- Cs2CoPd2S4 [No. 69]: r2SCAN+rVV10 shifted to the HSE06 gap refractive index for 589 nm light polarised parallel to the a-axis 2.91, b-axis refractive index at 589 nm 2.83, real part of the refractive index for E ∥ c at 589 nm 2.62
- AcMnIO6 [No. 149]: r2SCAN shifted to the HSE06 gap n_o(589 nm) 1.91, real part of the refractive index for E ∥ c at 589 nm 1.86
- AgPb5Cl12 [No. 12]: r2SCAN+rVV10 shifted to the HSE06 gap n (λ = 589 nm, E at 36° to c) 1.97, RI at 589 nm (vibration direction 52° from a) 2.08, b-axis refractive index at 589 nm 2.26
- Mn2NbO3(PO4) [Cm]: r2SCAN+U shifted to the HSE06 gap RI at 589 nm (vibration direction 3° from a) 1.87, b-axis refractive index at 589 nm 1.95, index of refraction at 589 nm almost perpendicular to the ab-plane 1.97
- C15H14O3 [No. 7]: r2SCAN+rVV10 shifted to the HSE06 gap b-axis refractive index at 589 nm 1.61, n (λ = 589 nm, E at 16° to c) 2.03, RI at 589 nm (vibration direction 23° from a) 2.58
- Ag3TaI2F6 [No. 12]: r2SCAN shifted to the HSE06 gap RI at 589 nm (vibration direction 35° from a) 1.86, b-axis refractive index at 589 nm 1.92, n (λ = 589 nm, E at 38° to c) 2.00
- Cs4As2O7 [C2]: r2SCAN shifted to the HSE06 gap n (λ = 589 nm, E at 38° to c) 1.68, b-axis refractive index at 589 nm 1.69, RI at 589 nm (vibration direction 23° from a) 1.70
- MgCd2TeO6 [No. 14]: r2SCAN shifted to the HSE06 gap n (λ = 589 nm, E at 14° to c) 1.98, b-axis refractive index at 589 nm 1.98, RI at 589 nm (vibration direction 21° from a) 1.99
- Lu2O2Se [No. 194]: r2SCAN shifted to the HSE06 gap n_o(589 nm) 2.35, real part of the refractive index for E ∥ c at 589 nm 2.39
- Cs4Ta2S11 [No. 29]: r2SCAN+rVV10 shifted to the HSE06 gap refractive index for 589 nm light polarised parallel to the a-axis 2.28, b-axis refractive index at 589 nm 2.31, real part of the refractive index for E ∥ c at 589 nm 2.36
- AgPdF4 [No. 14]: r2SCAN shifted to the HSE06 gap RI at 589 nm (vibration direction 23° from a) 2.33, b-axis refractive index at 589 nm 2.60, n (λ = 589 nm, E at 31° to c) 2.63
- AgZnInTe3 [No. 8]: r2SCAN+rVV10 shifted to the HSE06 gap b-axis refractive index at 589 nm 2.94, RI at 589 nm (vibration direction 13° from a) 3.42, n (λ = 589 nm, E at 39° to c) 3.45
- NaYbAs2O7 [C2]: r2SCAN shifted to the HSE06 gap RI at 589 nm (vibration direction 20° from a) 1.60, n (λ = 589 nm, E at 32° to c) 1.62, b-axis refractive index at 589 nm 1.63
- PtTeBr2 [No. 2]: r2SCAN+rVV10 shifted to the HSE06 gap n (λ = 589 nm, E at 32° to c) 3.66, refractive index at 589 nm in a direction 51° from the b axis 4.50, RI at 589 nm (vibration direction 40° from a) 5.27
- CaLaFeO4 [No. 107]: r2SCAN+U shifted to the HSE06 gap n_o(589 nm) 2.17, real part of the refractive index for E ∥ c at 589 nm 2.16
- C16H15NO8 [No. 2]: r2SCAN+rVV10 shifted to the HSE06 gap RI at 589 nm (vibration direction 41° from a) 1.69, n (λ = 589 nm, E at 38° to c) 1.85, RI at 589 nm (vibration direction 51° from a) 1.98
- HfHTeCl [No. 160]: r2SCAN+rVV10 shifted to the HSE06 gap n_o(589 nm) 3.49, real part of the refractive index for E ∥ c at 589 nm 2.79
- Mn3Fe2Sn(PO4)6 [P1]: r2SCAN+U shifted to the HSE06 gap n (λ = 589 nm, E at 62° to c) 2.02, n (λ = 589 nm, E at 38° to c) 2.08, RI at 589 nm (vibration direction 26° from a) 2.16
- Ca3Er2PuN6 [No. 12]: r2SCAN shifted to the HSE06 gap index of refraction at 589 nm almost perpendicular to the ab-plane 2.66, b-axis refractive index at 589 nm 2.89, RI at 589 nm (vibration direction 5° from a) 3.05
- KBa2P5 [No. 36]: r2SCAN+rVV10 shifted to the HSE06 gap refractive index for 589 nm light polarised parallel to the a-axis 3.69, b-axis refractive index at 589 nm 2.66, real part of the refractive index for E ∥ c at 589 nm 3.12
- CaGeWO6 [P-31c]: r2SCAN shifted to the HSE06 gap n_o(589 nm) 2.13, real part of the refractive index for E ∥ c at 589 nm 1.99
- Ag2CO3 [No. 15]: r2SCAN shifted to the HSE06 gap n (λ = 589 nm, E at 14° to c) 1.88, b-axis refractive index at 589 nm 2.03, RI at 589 nm (vibration direction 17° from a) 2.06
- C13H15FO2 [P-1]: r2SCAN+rVV10 shifted to the HSE06 gap refractive index at 589 nm in a direction 25° from the b axis 1.57, n (λ = 589 nm, E at 41° to c) 1.77, RI at 589 nm (vibration direction 40° from a) 1.78
- AuAsSe [No. 14]: r2SCAN+rVV10 shifted to the HSE06 gap n (λ = 589 nm, E at 41° to c) 3.05, RI at 589 nm (vibration direction 21° from a) 4.99, b-axis refractive index at 589 nm 6.03